With DFT (r2SCAN), we obtain for monoclinic HfO$_{2}$, space group P21/c, doped with aluminum (6.25% of cation sites) and containing 1.56% compensating oxygen vacancies (+1% biaxial strain relative to the polar phase's (111) plane, lowest-energy orientation for this phase, one Hf$_{30}$Al$_{2}$O$_{63}$ SQS cell) (remark: not checked against measurements; the monoclinic phase is strongly distorted) a mean static relative permittivity at constant strain of 25.9, a static relative permittivity perpendicular to the film, strain fixed, long axis ~55° and twofold axis ~55° from the normal, normal in its acute angle of 20.7, an orientationally averaged ε$_{∞}$ of 4.42, a smallest principal component of the clamped static dielectric tensor of 16.8, a middle eigenvalue of the static dielectric tensor at fixed strain of 24.3 and a maximum principal value of the clamped static dielectric tensor (constant strain) of 36.8. With r2SCAN+rVV10 with PBEsol's Born charges and ε∞, we obtain for the perovskite modification of BaSnO$_{3}$ ((001) thin film, -2% in-plane biaxial strain, I4/mcm, pseudocubic setting with a ≤ b, single domain, clamped cell, 0 K) (remark: not checked against measurements) an average total (electronic + ionic) dielectric constant of 17.3, a static out-of-plane permittivity of 20.6, an a-axis static dielectric constant of 15.7, a zero-frequency dielectric constant for E ∥ b of 15.7 and a c-axis static κ of 20.6. With DFT-PBEsol, we obtain for Nd-doped tetragonal (P42/nmc) HfO$_{2}$ with Nd on 12.5% of cation sites and compensating vacancies on 3.12% of O sites (zero pressure, one Hf$_{28}$Nd$_{4}$O$_{62}$ SQS) (remark: the same calculation in r2SCAN+rVV10 missed its lab check; the tetragonal cell is distorted, and is tetragonal only on average; the cell is held, and may deform if free; linear only in small fields) a mean static relative permittivity at constant strain of 38.5, a smallest principal component of the clamped static dielectric tensor of 26.0, a middle eigenvalue of the static dielectric tensor at fixed strain of 41.6 and a maximum principal value of the clamped static dielectric tensor (constant strain) of 48.0. Calculations on P/N co-substituted anatase TiO$_{2}$ with 1 P on the Ti sublattice and 1 N on the O sublattice per 8 f.u. (lowest in energy of the arrangements tried, relaxed to σ$_{ij}$ = 0, P1 space group, ideal anatase frame with a ≤ b, one domain, fixed-strain response at 0 K) with DFT (LDA) (remark: the same calculation in r2SCAN+rVV10 missed its lab check; the cell is polar, so this may be a frozen ferroelectric's response) yield an average total (electronic + ionic) dielectric constant of 37.5, an a-axis static dielectric constant of 41.0, a zero-frequency dielectric constant for E ∥ b of 50.6 and a c-axis static κ of 20.9. With r2SCAN+rVV10 with PBEsol's Born charges and ε∞, we obtain for perovskite (SrTiO$_{3}$)_4 containing 1 Sr-site La and 1 Ti-site Al (lowest-energy ordering identified, epitaxial (110) film strained biaxially by +2%, P1, axes a$_{pc}$ ≤ b$_{pc}$, single-domain state at T = 0 K, strain held fixed) (remark: this method missed its lab check; functionals disagree on how polar it is; for one orientation of the dopants; the cell is polar, so this may be a frozen ferroelectric's response; omits the quantum motion that keeps real SrTiO3 non-polar) an average total (electronic + ionic) dielectric constant of 142, a static out-of-plane permittivity of 98.5, an a-axis static dielectric constant of 150, a zero-frequency dielectric constant for E ∥ b of 144 and a c-axis static κ of 131. Calculations on tetragonal (P42/nmc) Hf0.5Zr0.5O2 with Mg on 9.38% of the cation sites and compensating vacancies on 4.69% of the O sites (stress-free, one quasi-random Zr15Hf14Mg3O61 cell) with DFT (r2SCAN) (remark: the same calculation in r2SCAN+rVV10 missed its lab check; the tetragonal cell is distorted, and is tetragonal only on average) yield a mean static relative permittivity at constant strain of 35.8, a smallest principal component of the clamped static dielectric tensor of 20.5, a middle eigenvalue of the static dielectric tensor at fixed strain of 38.5 and a maximum principal value of the clamped static dielectric tensor (constant strain) of 48.4. With hybrid DFT (HSE06), we obtain for tetragonal (P42/nmc) ZrO$_{2}$:Ga,F with Ga at a cation-site fraction of 6.25% and F at an anion-site fraction of 3.12% (zero pressure, one Zr$_{30}$Ga$_{2}$O$_{62}$F$_{2}$ SQS) (remark: the same calculation in r2SCAN+rVV10 missed its lab check; the tetragonal cell is distorted, and is tetragonal only on average) a mean static relative permittivity at constant strain of 36.0, a smallest principal component of the clamped static dielectric tensor of 17.3, a middle eigenvalue of the static dielectric tensor at fixed strain of 25.2 and a maximum principal value of the clamped static dielectric tensor (constant strain) of 65.5. With DFT-PBEsol, we obtain for ZrO$_{2}$ in the polar orthorhombic Pca2_1 structure with Ca replacing 3.12% of the cations and O vacancies on 1.56% (compensating) and 3.12% (uncompensated) of the O sites (zero pressure, one Zr$_{31}$CaO$_{61}$ SQS) (remark: not checked against measurements) a mean static relative permittivity at constant strain of 27.3, an orientationally averaged ε$_{∞}$ of 5.96, an ε$_{11}$^S (static, a = long axis) of 22.8, a b-axis static k value at fixed strain of 28.2 and an ε$_{c}$ at fixed strain (static, polar axis) of 30.8. Calculations on a rock-salt MgO supercell with 2 of its 16 Mg atoms replaced by Be (one quasi-random cell, (111) film clamped to the lattice of TiN, space group P1, pseudocubic axes a ≤ b ≤ c, single domain at 0 K and fixed strain) with DFT (LDA) (remark: the same calculation in r2SCAN+rVV10 missed its lab check; r2SCAN+rVV10 misses the rise in permittivity seen in real (Be,Mg)O films) yield an average total (electronic + ionic) dielectric constant of 10.0, a static out-of-plane permittivity of 9.76, an a-axis static dielectric constant of 9.72, a zero-frequency dielectric constant for E ∥ b of 9.76 and a c-axis static κ of 10.5. Calculations on ZrO$_{2}$ in the polar orthorhombic Pca2_1 structure with Al replacing 6.25% and Gd replacing 6.25% of the cations, charge-balanced by vacancies on 3.12% of the O sites (zero pressure, one Zr$_{28}$Al$_{2}$Gd$_{2}$O$_{62}$ SQS) with DFT (r2SCAN) (remark: a more distorted form of the stress-free polar phase is lower) yield a mean static relative permittivity at constant strain of 26.5, an ε$_{11}$^S (static, a = long axis) of 20.5, a b-axis static k value at fixed strain of 28.8 and an ε$_{c}$ at fixed strain (static, polar axis) of 30.4. Calculations on the perovskite modification of BaTiO$_{3}$ ((110) film at -2% biaxial strain, space group Amm2, pseudocubic axes a ≤ b, single domain at 0 K and fixed strain) with r2SCAN+rVV10 with PBEsol's Born charges and ε∞ (remark: this method missed its lab check; the cell is polar, so this may be a frozen ferroelectric's response) yield an average total (electronic + ionic) dielectric constant of 122, a static out-of-plane permittivity of 34.7, an a-axis static dielectric constant of 41.0, a zero-frequency dielectric constant for E ∥ b of 41.2 and a c-axis static κ of 284. With DFT-PBEsol, we obtain for tetragonal (P42/nmc) ZrO2 with Ti on 6.25% of the cation sites (clamped to the polar phase's (001) plane at 0% biaxial strain, in its own lowest orientation, one quasi-random Zr30Ti2O64 cell) (remark: the same calculation in r2SCAN+rVV10 missed its lab check) a mean static relative permittivity at constant strain of 52.3, a static ε$_{zz}$ at fixed strain, z along the film normal and the fourfold axis normal to z of 72.0, a smallest principal component of the clamped static dielectric tensor of 19.7, a middle eigenvalue of the static dielectric tensor at fixed strain of 55.0 and a maximum principal value of the clamped static dielectric tensor (constant strain) of 82.2. Calculations on P21/c Hf$_{0.5}$Zr$_{0.5}$O$_{2}$ with N substituting on 3.12% of anion sites, charge-balanced by O vacancies at 1.56% site concentration (+2% biaxial strain relative to the polar phase's (001) plane, lowest-energy orientation for this phase, one Hf$_{16}$Zr$_{16}$O$_{61}$N$_{2}$ SQS cell) with DFT-PBEsol (remark: not checked against measurements) yield a mean static relative permittivity at constant strain of 19.3, a static permittivity normal to the film at fixed strain, with its long axis in the film's plane and its twofold axis in the film's plane of 21.5, an orientationally averaged ε$_{∞}$ of 5.20, a smallest principal component of the clamped static dielectric tensor of 16.7, a middle eigenvalue of the static dielectric tensor at fixed strain of 19.8 and a maximum principal value of the clamped static dielectric tensor (constant strain) of 21.5. With hybrid DFT (HSE06), we obtain for Zn-doped polar orthorhombic Hf$_{0.5}$Zr$_{0.5}$O$_{2}$ (Pca2₁) with Zn on 9.38% of cation sites and charge-compensating vacancies on 4.69% of O sites (zero pressure, one Zr$_{15}$Hf$_{14}$Zn$_{3}$O$_{61}$ SQS) (remark: linear only in small fields) a mean static relative permittivity at constant strain of 24.5, an ε$_{11}$^S (static, a = long axis) of 20.6, a b-axis static k value at fixed strain of 24.9 and an ε$_{c}$ at fixed strain (static, polar axis) of 28.0. Calculations on anatase TiO2 with 1 Al for Ti and 1 P for Ti in 16 formula units (lowest arrangement found, stress-free, space group P1, the ideal anatase cell's axes a ≤ b, single domain at 0 K and fixed strain) with r2SCAN+rVV10 with PBEsol's Born charges and ε∞ (remark: this method missed its lab check; the cell is polar, so this may be a frozen ferroelectric's response) yield an average total (electronic + ionic) dielectric constant of 37.5, an a-axis static dielectric constant of 46.9, a zero-frequency dielectric constant for E ∥ b of 43.6 and a c-axis static κ of 22.0. Calculations on polar orthorhombic (Pca21) ZrO$_{2}$ with Ta on 6.25% of the cation sites and N on 3.12% of the anion sites (zero pressure, one Zr$_{30}$Ta$_{2}$O$_{62}$N$_{2}$ SQS) with DFT-PBEsol yield a mean static relative permittivity at constant strain of 27.1, an ε$_{11}$^S (static, a = long axis) of 22.9, a b-axis static k value at fixed strain of 29.5 and an ε$_{c}$ at fixed strain (static, polar axis) of 28.9. Calculations on polar orthorhombic (Pca21) ZrO$_{2}$ with La on 6.25% of the cation sites and Ta on 6.25% of the cation sites ((001) film, biaxial strain ε = -2%, one quasi-random cation arrangement in a Zr$_{28}$La$_{2}$Ta$_{2}$O$_{64}$ cell) with DFT-PBEsol (remark: not checked against measurements) yield a mean static relative permittivity at constant strain of 26.9, an out-of-plane static dielectric constant at fixed strain of 29.8, an orientationally averaged ε$_{∞}$ of 5.55, an ε$_{11}$^S (static, a = long axis) of 22.5, a b-axis static k value at fixed strain of 28.5 and an ε$_{c}$ at fixed strain (static, polar axis) of 29.8. With DFT-PBEsol, we obtain for ZrO$_{2}$, tetragonal, S.G. P42/nmc (film constrained in plane to the (001) net of the polar phase, biaxially strained by +1%, in its own energetically favored orientation) (remark: the same calculation in r2SCAN+rVV10 missed its lab check) a mean static relative permittivity at constant strain of 70.7, a static ε$_{zz}$ at fixed strain, z along the film normal and the fourfold axis normal to z of 92.0, a smallest principal component of the clamped static dielectric tensor of 18.6, a middle eigenvalue of the static dielectric tensor at fixed strain of 92.0 and a maximum principal value of the clamped static dielectric tensor (constant strain) of 101.5. Calculations on monoclinic HfO$_{2}$, space group P21/c, doped with indium (6.25% of cation sites) and containing 1.56% compensating oxygen vacancies (0% biaxial strain relative to the polar phase's (001) plane, lowest-energy orientation for this phase, one Hf$_{30}$In$_{2}$O$_{63}$ SQS cell) with DFT (r2SCAN) (remark: not checked against measurements) yield a mean static relative permittivity at constant strain of 17.4, a clamped out-of-plane static dielectric constant with the long axis normal to the film and the 2-fold axis in-plane of 14.8, an orientationally averaged ε$_{∞}$ of 4.53, a smallest principal component of the clamped static dielectric tensor of 14.5, a middle eigenvalue of the static dielectric tensor at fixed strain of 18.8 and a maximum principal value of the clamped static dielectric tensor (constant strain) of 19.0. Calculations on P42/nmc HfO$_{2}$ containing 12.5 cation% Gd, 6.25 cation% Ge and compensating vacancies on 3.12% of O sites (zero pressure, one Hf$_{26}$Gd$_{4}$Ge$_{2}$O$_{62}$ SQS) with DFT (LDA) (remark: the same calculation in r2SCAN+rVV10 missed its lab check; the tetragonal cell is distorted, and is tetragonal only on average) yield a mean static relative permittivity at constant strain of 33.1, a smallest principal component of the clamped static dielectric tensor of 25.4, a middle eigenvalue of the static dielectric tensor at fixed strain of 28.1 and a maximum principal value of the clamped static dielectric tensor (constant strain) of 45.8. Calculations on P21/c ZrO$_{2}$ co-doped with 3.12% Y and 3.12% Sc on the cation sublattice, charge-compensated by vacancies on 1.56% of O sites (zero pressure, one Zr$_{30}$YScO$_{63}$ SQS) with DFT (LDA) yield a mean static relative permittivity at constant strain of 19.1, a smallest principal component of the clamped static dielectric tensor of 15.9, a middle eigenvalue of the static dielectric tensor at fixed strain of 19.9 and a maximum principal value of the clamped static dielectric tensor (constant strain) of 21.6. With DFT-PBEsol, we obtain for monoclinic HfO$_{2}$, space group P21/c, doped with strontium (6.25% of cation sites) and containing 3.12% compensating oxygen vacancies (+2% biaxial strain relative to the polar phase's (001) plane, lowest-energy orientation for this phase, one Hf$_{30}$Sr$_{2}$O$_{62}$ SQS cell) (remark: not checked against measurements) a mean static relative permittivity at constant strain of 18.5, a static permittivity normal to the film at fixed strain, with its long axis in the film's plane and its twofold axis in the film's plane of 20.3, an orientationally averaged ε$_{∞}$ of 4.81, a smallest principal component of the clamped static dielectric tensor of 16.1, a middle eigenvalue of the static dielectric tensor at fixed strain of 19.1 and a maximum principal value of the clamped static dielectric tensor (constant strain) of 20.5. Calculations on O-deficient Si-doped monoclinic Hf$_{0.5}$Zr$_{0.5}$O$_{2}$ (P21/c), 6.25% of cations replaced by Si and 1.56% of O sites vacant without charge compensation (zero pressure, one Hf$_{15}$Zr$_{15}$Si$_{2}$O$_{63}$ SQS) with DFT-PBEsol (remark: not checked against measurements) yield a mean static relative permittivity at constant strain of 19.3, an orientationally averaged ε$_{∞}$ of 5.14, a smallest principal component of the clamped static dielectric tensor of 16.6, a middle eigenvalue of the static dielectric tensor at fixed strain of 19.6 and a maximum principal value of the clamped static dielectric tensor (constant strain) of 21.9. Calculations on monoclinic HfO$_{2}$, space group P21/c, doped with scandium (6.25% of cation sites) and containing 1.56% compensating oxygen vacancies (-1% biaxial strain relative to the polar phase's (111) plane, lowest-energy orientation for this phase, one Hf$_{30}$Sc$_{2}$O$_{63}$ SQS cell) with DFT (LDA) (remark: not checked against measurements; the monoclinic phase is strongly distorted) yield a mean static relative permittivity at constant strain of 21.1, a static relative permittivity perpendicular to the film, strain fixed, long axis ~55° and twofold axis ~55° from the normal, normal in its acute angle of 20.4, an orientationally averaged ε$_{∞}$ of 4.94, a smallest principal component of the clamped static dielectric tensor of 15.5, a middle eigenvalue of the static dielectric tensor at fixed strain of 20.3 and a maximum principal value of the clamped static dielectric tensor (constant strain) of 27.5. With DFT-PBEsol, we obtain for Sc-doped polar orthorhombic Hf$_{0.5}$Zr$_{0.5}$O$_{2}$ (Pca2₁) with Sc on 18.8% of cation sites and charge-compensating vacancies on 4.69% of O sites (zero pressure, one Hf$_{13}$Zr$_{13}$Sc$_{6}$O$_{61}$ SQS) (remark: the polar phase is strongly distorted; a more distorted form of the stress-free polar phase is lower; linear only in small fields) a mean static relative permittivity at constant strain of 30.8, an ε$_{11}$^S (static, a = long axis) of 24.5, a b-axis static k value at fixed strain of 27.9 and an ε$_{c}$ at fixed strain (static, polar axis) of 40.1. With DFT (LDA), we obtain for Hf$_{0.5}$Zr$_{0.5}$O$_{2}$ in the polar orthorhombic Pca2_1 structure with La replacing 12.5% and Ce replacing 6.25% of the cations, charge-balanced by vacancies on 3.12% of the O sites (zero pressure, one Hf$_{13}$Zr$_{13}$La$_{4}$Ce$_{2}$O$_{62}$ SQS) (remark: the polar phase is strongly distorted) a mean static relative permittivity at constant strain of 25.9, an ε$_{11}$^S (static, a = long axis) of 23.4, a b-axis static k value at fixed strain of 26.4 and an ε$_{c}$ at fixed strain (static, polar axis) of 27.8. Calculations on polar orthorhombic (Pca21) HfO2 with Si on 12.5% of the cation sites, with the dopants filling adjacent cation planes in turn, normal to the polar phase's a axis (stress-free, Hf28Si4O64 cell) with DFT (LDA) yield a mean static relative permittivity at constant strain of 21.9, an ε$_{11}$^S (static, a = long axis) of 18.4, a b-axis static k value at fixed strain of 23.3 and an ε$_{c}$ at fixed strain (static, polar axis) of 24.1. With hybrid DFT (HSE06), we obtain for P21/c HfO$_{2}$ with 3.12% of the cations replaced by Ce (zero pressure, one Hf$_{31}$CeO$_{64}$ SQS) a mean static relative permittivity at constant strain of 17.4, a smallest principal component of the clamped static dielectric tensor of 14.7, a middle eigenvalue of the static dielectric tensor at fixed strain of 17.8 and a maximum principal value of the clamped static dielectric tensor (constant strain) of 19.6. With DFT (LDA), we obtain for ZrO$_{2}$ in the polar orthorhombic Pca2_1 structure with La replacing 6.25% and Ge replacing 3.12% of the cations, charge-balanced by vacancies on 1.56% of the O sites (zero pressure, one Zr$_{29}$La$_{2}$GeO$_{63}$ SQS) a mean static relative permittivity at constant strain of 29.8, an ε$_{11}$^S (static, a = long axis) of 24.5, a b-axis static k value at fixed strain of 29.0 and an ε$_{c}$ at fixed strain (static, polar axis) of 35.8. With hybrid DFT (HSE06), we obtain for O-deficient t-HfO$_{2}$ (P42/nmc) with 3.12% of O sites vacant and uncompensated (fully relaxed Hf$_{32}$O$_{62}$ supercell) (remark: the same calculation in r2SCAN+rVV10 missed its lab check; functionals disagree widely) a mean static relative permittivity at constant strain of 74.1, a smallest principal component of the clamped static dielectric tensor of 17.6, a middle eigenvalue of the static dielectric tensor at fixed strain of 98.2 and a maximum principal value of the clamped static dielectric tensor (constant strain) of 106.6. With DFT (LDA), we obtain for monoclinic P21/c HfO$_{2}$ co-doped with La (3.12%) and Ta (3.12%) on the cation sublattice (zero pressure, one Hf$_{30}$LaTaO$_{64}$ SQS) a mean static relative permittivity at constant strain of 18.1, a smallest principal component of the clamped static dielectric tensor of 14.6, a middle eigenvalue of the static dielectric tensor at fixed strain of 18.8 and a maximum principal value of the clamped static dielectric tensor (constant strain) of 20.8. Calculations on perovskite SrTiO3 with 1 Ba for Sr in 4 formula units (stress-free, space group Pmm2, pseudocubic axes a ≤ b ≤ c, single domain at 0 K and fixed strain) with DFT (LDA) (remark: the same calculation in r2SCAN+rVV10 missed its lab check; a lower form of the perovskite cell exists; a very soft mode makes the permittivity uncertain along one axis; functionals disagree over twofold along one direction; the cell is polar, so this may be a frozen ferroelectric's response; its symmetry isn't settled; omits the quantum motion that keeps real SrTiO3 non-polar) yield an average total (electronic + ionic) dielectric constant of 1220, an a-axis static dielectric constant of 2990, a zero-frequency dielectric constant for E ∥ b of 333 and a c-axis static κ of 333.